[LAK on r2SCAN geometries] amorphous InGaZnO4, O atom (bonded to 1 In and 2 Ga; 2.90 Å from the defect) at an O vacancy holding two H (charge +2; as one H on metal and a hydroxyl; the missing O was bonded to 2 In and 1 Ga; nearest metals Ga at 1.8 Å, In at 2.1 Å, In at 3.0 Å, Ga at 3.7 Å and Ga at 3.7 Å) (remark: such values missed their lab check; a learned potential made the glass): C_Q (e²qQ/h) of ¹⁷O = 4.18 MHz